Compound & Space group & System & Method & Remark & Result \\
\hline
amorphous InGaZn$_{4}$O$_{7}$ capped with amorphous Al$_{2}$O$_{3}$ & - & Ga atom (bonded to 5 O at 1.88 to 2.12 Å; 5.9 Å into the amorphous InGaZn4O7 from the interface) in a stack & HSE06 ΔSCF & atoms' shifts narrowly missed their lab check; one small model of the interface & Ga 2p XPS peak shift towards higher binding energy from the average position inside the amorphous InGaZn$_{4}$O$_{7}$ 0.43 eV \\
amorphous 3:1:1 indium-gallium-zinc oxide & - & Ga atom (with a share of the trapped electrons; neighbours O at 1.91, 1.93, 2.06 and 2.23 Å; nearest metal In at 2.68 Å; 1.56 Å from the defect) at an O vacancy (charge 0; the missing O was bonded to 1 In and 2 Ga; nearest metals Ga at 1.6 Å, In at 1.7 Å, Ga at 2.4 Å, Zn at 2.6 Å and In at 3.4 Å) & LAK ΔSCF on r2SCAN geometries & not checked against measurements; a learned potential made the glass & gallium 2p core-level binding energy minus its mean value in the film without defects -0.01 eV \\
amorphous-phase InGaZnO$_{4}$ & - & metal atom (of those within 4 Å) whose 1s level changes most at an O vacancy (charge +2) & LAK ΔSCF on r2SCAN geometries & not checked against measurements; a learned potential made the glass; without the cell's charged background, about 0.2 eV higher per unit of positive charge; some sites include a lasting rearrangement of the glass & average Ga 2p binding energy shift for 11 sites occupied by Ga, with respect to the Ga average in the defect-free film 0.49 eV; lower end of the range of Ga 2p binding-energy shifts ΔE$_{b}$ at 11 Ga sites (zero at the Ga mean of the film without defects) -0.10 eV; E$_{b}$(Ga 2p, highest of 11 Ga sites) − E$_{b}$(Ga 2p, defect-free film mean) 0.90 eV; average In 3d binding energy shift for 21 sites occupied by In, with respect to the In average in the defect-free film 0.42 eV; lower end of the range of In 3d binding-energy shifts ΔE$_{b}$ at 21 In sites (zero at the In mean of the film without defects) -0.18 eV; E$_{b}$(In 3d, highest of 21 In sites) − E$_{b}$(In 3d, defect-free film mean) 0.89 eV \\
beta-Ga2O3 & C2/m & interstitial Li, charge +1, atom: Ga with 6 O at 1.88 to 2.13 Å and 1 Li at 2.30 Å, 2.3 Å from the defect & PBEsol ΔSCF on r2SCAN geometries & such values missed their lab check, which had only other elements & Ga 2p XPS chemical shift vs. the equivalent site in the defect-free crystal 0.61 eV; Ga 2p XPS chemical shift vs. the mean of all gallium sites in the defect-free crystal 0.55 eV \\
amorphous oxide of Ga and Zn in the atomic ratio 5:1 & - & Ga atom (with a share of the trapped electrons; neighbours O at 1.86, 1.88 and 1.98 Å; nearest metal Ga at 2.38 Å; 1.7 Å from the defect) at an O vacancy holding one H (charge -1; as H on metal; the missing O was bonded to 2 Ga and 2 Zn; nearest metals Ga at 1.4 Å, Ga at 1.7 Å, Ga at 2.1 Å, Ga at 3.0 Å and Ga at 3.6 Å) & LAK ΔSCF on r2SCAN geometries & not checked against measurements; a learned potential made the glass; metals trap two of the electrons, and in HSE06 such forms are almost never as stable as charge +1; without the cell's charged background, about 0.2 eV higher per unit of positive charge & gallium 2p core-level binding energy minus its mean value in the film without defects -0.54 eV \\
amorphous 1:4:1 indium-gallium-zinc oxide & - & Ga atom (neighbours O at 1.88, 1.95, 1.96 and 2.17 Å; H at 1.58 Å; nearest metal Ga at 3.06 Å; 1.58 Å from the defect) at an O vacancy holding one H (charge +1; as H on metal; the missing O was bonded to 1 In and 2 Ga; nearest metals Ga at 1.9 Å, In at 2.5 Å, Ga at 2.9 Å, Ga at 2.9 Å and Ga at 3.3 Å) & LAK ΔSCF on r2SCAN geometries & not checked against measurements; a learned potential made the glass; without the cell's charged background, about 0.2 eV higher per unit of positive charge & gallium 2p core-level binding energy minus its mean value in the film without defects -0.27 eV \\
pseudomorphic In0.5Ga0.5As on InP(001) & - & Ga atom (bonded to 4 As at 2.49 Å; 8.1 Å into the In0.5Ga0.5As from the interface) in a stack & r2SCAN ΔSCF on HSE06 geometries & atoms' shifts narrowly missed their lab check; one small model of the interface; the alloy is an ordered stand-in & Ga 2p chemical shift from the average binding energy in the bulk-like region of the In$_{0.5}$Ga$_{0.5}$As 0.01 eV \\
amorphous 1:3:2 indium-gallium-zinc oxide & - & Ga atom (neighbours O at 1.81, 1.83 and 1.88 Å; H at 1.56 Å; nearest metal Ga at 3.02 Å; 1.56 Å from the defect) at an O vacancy holding one H (charge +1; as H on metal; the missing O was bonded to 2 Ga and 1 Zn; nearest metals Ga at 1.7 Å, Zn at 1.9 Å, Ga at 2.1 Å, Ga at 2.9 Å and In at 3.5 Å) & HSE06 ΔSCF on r2SCAN geometries & not checked against measurements; a learned potential made the glass; without the cell's charged background, about 0.2 eV higher per unit of positive charge & gallium 2p core-level binding energy minus its mean value in the film without defects -0.03 eV \\
amorphous oxide of Ga and Zn in the atomic ratio 2:1 & - & nearest metal to an H on metal at an O vacancy holding one H (charge +1) & LAK ΔSCF on r2SCAN geometries & not checked against measurements; a learned potential made the glass; without the cell's charged background, about 0.2 eV higher per unit of positive charge; some sites include a lasting rearrangement of the glass & average Ga 2p binding energy shift for 6 sites occupied by Ga, with respect to the Ga average in the defect-free film -0.10 eV; lower end of the range of Ga 2p binding-energy shifts ΔE$_{b}$ at 6 Ga sites (zero at the Ga mean of the film without defects) -0.97 eV; E$_{b}$(Ga 2p, highest of 6 Ga sites) − E$_{b}$(Ga 2p, defect-free film mean) 0.48 eV \\
amorphous In-Ga oxide (In:Ga = 1:1) & - & Ga atom (with a share of the trapped electrons; neighbours O at 1.82, 1.86 and 1.90 Å; nearest metal In at 2.60 Å; 4.5 Å from the defect) at interstitial H (charge -1; as a hydroxyl; nearest metals Ga at 2.5 Å, In at 2.6 Å, In at 2.8 Å, In at 2.9 Å and In at 3.0 Å) & LAK ΔSCF on r2SCAN geometries & not checked against measurements; a learned potential made the glass; metals trap two of the electrons, and in HSE06 such forms are almost never as stable as charge +1; includes a lasting rearrangement of the glass; without the cell's charged background, about 0.2 eV higher per unit of positive charge & gallium 2p core-level binding energy minus its mean value in the film without defects -0.87 eV \\
SiO$_{2}$ on polar-face GaN & - & Ga atom (bonded to 3 N at 1.97 to 2.12 Å and 1 Ga at 2.63 Å; 1.8 Å from the defect's centre; 6.2 Å into the GaN from the interface at the Ga face (0001) of GaN) at an N vacancy (charge -1; 5.9 Å into the GaN from the interface at the N face (000-1) of GaN) in a stack & r2SCAN ΔSCF on HSE06 geometries & atoms' shifts narrowly missed their lab check; one small model of the interface & Ga 2p core-level shift (CLS) from the mean binding energy inside the GaN in the absence of the defect -0.75 eV \\
amorphous 2:1:1 indium-gallium-zinc oxide & - & Ga atom (neighbours O at 1.85, 1.87, 1.93, 1.97 and 2.02 Å; nearest metal Ga at 2.99 Å), defect-free quenched configuration #2 & LAK ΔSCF on r2SCAN geometries & not checked against measurements; a learned potential made the glass & gallium 2p core-level binding energy minus its mean value in the film without defects -0.13 eV \\